Compound, Symmetry, System, experiment, Method, Remark, Result
Rb2Sb2Al2O7, No. 164, "H_O (5-fold site), substituted fraction x = 1/14", -, Hartree-Fock, -, net spin magnetisation per cell 1 μ_B; largest on-site spin moment 0.615 μ_B
Mg2SiO4, No. 164, "Rh_Mg (site 1 of 2), substituted fraction x = 1/12", "undoped Mg2SiO4 (forsterite, Pnma): band gap 7.8 eV", HSE12, doubtful, calculated widest DOS gap near the Fermi level E_F 3.102 eV
MgCdI4, No. 10, "nanosheet, number of layers: 1", -, HSE06+D3, -, calculated minimum direct energy gap 3.540 eV
LaBiO3, R-3, "(0001) surface, 9.9 Å film", -, SCAN, doubtful: it includes the strain energy of another functional's geometry, surface energy 1.1 J m⁻²
Cd2Sn2P3Sb, No. 5, "Se_P (site 2 of 2), substituted fraction x = 1/12", -, r2SCAN+D3(BJ)+SOC, doubtful: it includes the strain energy of another functional's geometry, substitution energy E_sub 0.0 eV
TiCoSi, No. 189, "vanadium substitutional on Ti, substituted fraction x = 1/9", -, PBEsol, -, substitution energy E_sub 0.8 eV
Sn2Si5C, No. 6, "Si_C^{0}, simulation box of 32 atoms", -, PBEsol, -, electronic density of states near the Fermi level (within about 0.4 eV) 0.269 states/eV per atom
NaLiCuF6 (11-20) surface, No. 149, 5.0 Å thick, -, PBEsol+DMFT, -, maximum PM-phase persistent d-shell moment 1.786 μ_B; maximum instantaneous local moment of a d shell 1.835 μ_B
Y2Ru3CoSi4, P-4m2, -, -, r2SCAN, -, length of lattice vector a 4.083 Å; unit-cell edge length c 9.643 Å
CdHgZn2Se4, Pm, "neutral Se vacancy (next to 2 Cd, 1 Hg and 1 Zn), 32-atom cell, from the pure elements", -, OFR2, doubtful: it includes the strain energy of another functional's geometry, E_form 1.6 eV
AgBS2, -, "(001)-oriented film, with a thickness of about 9 Å, orientation given in the ordered crystal's own axes", -, HSE06, -, IP 6.6 eV
Sc6Se5S, C2/m, "(010) surface, 17.1 Å film", -, HSE06, -, workfunction 2.8 eV
Rb2AgFeF6, Fm-3m, "Hg substituting for Ag, 1 in 4", -, PBEsol, not the ground state, largest on-site spin moment 4.026 μ_B
HgZn3STe3 (11-20) surface, No. 156, 10.6 Å thick, -, HSE06, -, calculated minimum direct energy gap 1.902 eV
Sr2BN2F, Pnma, "As substituting for N (6-fold site), 1 in 16", -, r2SCAN+D4, -, calculated widest DOS gap near the Fermi level E_F 2.807 eV; calculated energy of the lowest unoccupied state relative to the highest occupied state 2.807 eV
K2Li2TiSe4, No. 21, -, -, MACE-MPA-0 (machine-learned potential), -, formation energy per atom -1.3 eV per atom
La2Cu3Ga6, No. 189, -, -, HSE06, -, calculated E_gap 0.0 eV
NbIrCo (10-10) surface, No. 194, 10.9 Å thick, -, PBEsol, -, surface energy 2.7 J m⁻²
rock-salt PbTe, -, "Zn_Pb, substituted fraction x = 1/16", "undoped PbTe (rock salt, Fm-3m): band gap 0.32 eV (300 K)", M06-2X, -, calculated widest DOS gap near the Fermi level E_F 3.762 eV; calculated energy of the lowest unoccupied state relative to the highest occupied state 3.762 eV
GeSi5 (100) surface, No. 31, "d_slab = 7.7 Å, hydrogen termination", -, MS0, -, E_vac − E_CBM 3.2 eV
CaNi5Al7, No. 5, "Si_Al (next to 6 Al and 4 Ni), substituted fraction x = 1/14", -, r2SCAN, -, substitution energy E_sub -0.1 eV
MgHg4STe4, No. 44, "S_Te^{0} (site 1 of 4), simulation box of 50 atoms", -, r2SCAN, -, average outward breathing displacement of the defect's nearest neighbours -0.221 Å; maximum host-atom displacement Δr_max 0.222 Å
GeS2, No. 137, -, GeS2 (amorphous): refractive index 2.2 (at 589 nm), r2SCAN+D3(BJ), -, strong-absorption onset (α = 10 μm⁻¹) 3.797 eV; reflectance at 589 nm 21.25 %; index of refraction n for 589 nm light 2.710
MgPt2Si2 (010) surface, No. 12, 6.8 Å thick, -, HSE06, doubtful: it includes the strain energy of another functional's geometry, surface energy 2.1 J m⁻²
Mg2C3 (100) surface, No. 12, 9.3 Å thick, -, r2SCAN+D3(BJ), -, calculated E_gap 1.2 eV
IrCo3Si2, No. 26, "Si_Ir^{0}, 24-atom supercell, elemental reference states", -, r2SCAN, -, E_form 1.2 eV
GeSiS3, No. 14, "nanosheet, 2-layer-thick film", -, LDA, -, calculated minimum direct energy gap 2.135 eV
Mg2PtGaO6, No. 146, "V_Pt^{0}, simulation box of 40 atoms", -, PBEsol, -, electronic density of states near the Fermi level (within about 0.4 eV) 0.463 states/eV per atom
NbMnPd14, P4/mmm, "Ag substituting for Pd (site 1 of 5), 1 in 28", -, r2SCAN, -, electronic density of states near the Fermi level (within about 0.4 eV) 0.879 states/eV per atom; spin polarization near the Fermi level -6.47 %; net spin magnetisation per cell 9.898 μ_B; largest on-site spin moment 4.098 μ_B
TaNiSi, P-62m, "neutral Si vacancy (next to 3 Ni and 6 Ta), 27-atom cell, from the pure elements", -, HSE06, doubtful: it includes the strain energy of another functional's geometry, E_form 3.2 eV
alpha-Sr2CrO4 (001) surface, No. 139, 6.3 Å thick, -, r2SCAN, -, surface energy 0.7 J m⁻²
beta-Mn-type Pd3Ag2S, -, "Ag_Pd^{0}, 24-atom supercell, elemental reference states", -, r2SCAN, -, E_form 0.9 eV